Simulation summary

crystal  system  method  remark  harmonic wavenumber [cm-1]
amorphous SiO2 with 4.1 OH per nm²  band of the symmetric Si-O stretch of OH bonded to Si (one mode per cell) at the reacting site before the step O-H* + (O)2Hf(NEtMe)2* → (O)3Hf(NEtMe)* + HNEtMe (earlier: Hf(NEtMe)4 binds at O-H and loses NEtMe as HNEtMe, then the grafted group loses NEtMe as HNEtMe to another O-H), 1.5 nm² cell  PBEsol  such values missed their lab check in r2SCAN+rVV10; one small patch, and a learned potential made the glass  878